Calculated properties

TaZn (R-3m) / r2SCAN / V/N 15.5 A^3/atom
ZrNb2O7 (Pmmm) / r2SCAN+rVV10 / V/N 12.2 A^3/atom
Li6TiSi (P-4m2) / r2SCAN / V/N 19.4 A^3/atom
SrScRhS4 (P21/c) / r2SCAN / V/N 19.9 A^3/atom
WFeBi2 (C2/m) / r2SCAN+rVV10 / V/N 23.3 A^3/atom
BiMoSbSe5 (P3) / r2SCAN+rVV10 / V/N 26.0 A^3/atom
RuTaO5 (P2/m) / r2SCAN+rVV10 / V/N 13.2 A^3/atom
MgInSi (P21/m) / r2SCAN / V/N 22.0 A^3/atom
Sn2MoO4 (P42/m) / HSE06+D3 / V/N 14.8 A^3/atom
Sc9O3N7 (Cm) / r2SCAN / V/N 11.8 A^3/atom
MgScAlS4 (P4122), spin-paired calculation / r2SCAN+rVV10 / V/N 19.8 A^3/atom
MnFeSi4 (P4/mmm) / r2SCAN / V/N 12.5 A^3/atom